formula	case	method	remark	result
gaseous SiCl(NH2)⁺	doublet, cation of: amidochlorosilicon	ωB97X-D3(BJ)	-	Si partial atomic charge (Hirshfeld) 0.72 e; Cl partial atomic charge (Hirshfeld) 0.12 e; stockholder (Hirshfeld) charge on the amido ligand 0.16 e; Hirshfeld spin population on the Si atom 0.76; Hirshfeld spin population on the Cl atom 0.15; Hirshfeld spin on NH2 0.09
polar orthorhombic (Pca21) ZrO2 with Ce on 6.25% of the cation sites	film orientation (111), +1% biaxial strain, Zr30Ce2O64 simulation cell, one quasi-random structure	HSE06 on r2SCAN+rVV10 geometries	not checked against measurements	calculated electronic band gap (counting any defect levels) 3.93 eV